First-principles data

## monoclinic Sc6Zr2O in C2/m
SevenNet-0 (machine-learned potential) results
remark: doubtful: it relaxed to a cell whose proportions differ from the given one's by over 8%
lowest optical phonon at the zone centre (negative if imaginary): 43.51 cm⁻¹

## MnAu4Ag in P4/mmm
MACE-MPA-0 (machine-learned potential) results
remark: not the ground state
lowest optical phonon at the zone centre (negative if imaginary): 51.39 cm⁻¹

## Nb2PdAl3 in P63/mmc
DFT-PBEsol results
lowest optical phonon at the zone centre (negative if imaginary): 106.5 cm⁻¹

## Ag5Cu2 in C2/m
DFT-PBEsol results
lowest optical phonon at the zone centre (negative if imaginary): 77.35 cm⁻¹

## trigonal PdNi2InSb in P3m1
PET-OMat-S (machine-learned potential) results
lowest optical phonon at the zone centre (negative if imaginary): 87.23 cm⁻¹

## monoclinic PtPd6Au2 in C2/m
DFT-PBEsol results
lowest optical phonon at the zone centre (negative if imaginary): 65.65 cm⁻¹

## Ti2Pd2Ag in P4/mbm
MACE-MPA-0 (machine-learned potential) results
lowest optical phonon at the zone centre (negative if imaginary): 55.70 cm⁻¹

## Fe4PtPd2Ni3 in P4mm
DFT-PBEsol results
lowest optical phonon at the zone centre (negative if imaginary): 53.69 cm⁻¹

## monoclinic TiSn4S8Se2 in C2/m
PET-OMAD-S+D3(BJ) (machine-learned potential) results
lowest optical phonon at the zone centre (negative if imaginary): 44.49 cm⁻¹

## Ta2NiSi2 in C2/m
MACE-MPA-0 (machine-learned potential) results
lowest optical phonon at the zone centre (negative if imaginary): 92.51 cm⁻¹

## hexagonal Y6GaAs2 in P-62m
DFT-PBEsol results
lowest optical phonon at the zone centre (negative if imaginary): 18.90 cm⁻¹

## tetragonal BaCo6As4 in I4/mmm
DFT-r2SCAN results
lowest optical phonon at the zone centre (negative if imaginary): 75.48 cm⁻¹

## tetragonal Ti3WNi2 in P4/mmm
PET-OMat-S (machine-learned potential) results
lowest optical phonon at the zone centre (negative if imaginary): 87.96 cm⁻¹

## Co2NiCu2 in R-3m
EAM (force field) results
lowest optical phonon at the zone centre (negative if imaginary): 71.92 cm⁻¹

## NiTi2O5 in Cmcm
DFT-PBEsol results
lowest optical phonon at the zone centre (negative if imaginary): 91.66 cm⁻¹

## Zr2CoNi in P21/m
DFT-PBEsol results
lowest optical phonon at the zone centre (negative if imaginary): 91.88 cm⁻¹